Crystal; Symmetry; Method; Result
BaPt5Ga3; Cmcm; r2SCAN; DOS at the Fermi level 0.33 per eV per atom
CaMnSe2; R-3m; r2SCAN; "shortest Mn–Se bond length 2.76 Å; shortest Ca–Se bond length 2.93 Å"
BaCeAuSe2S; Cmcm; r²SCAN+rVV10; "average volume of barium atoms by Bader partitioning 26.5 Å^3; average volume of cerium atoms by Bader partitioning 20.1 Å^3; average volume of gold atoms by Bader partitioning 23.5 Å^3; average volume of selenium atoms by Bader partitioning 32.3 Å^3; average volume of sulfur atoms by Bader partitioning 25.2 Å^3"
C12H18FeO6Sn; P-1; r²SCAN+rVV10; formation energy per atom -0.41 eV atom⁻¹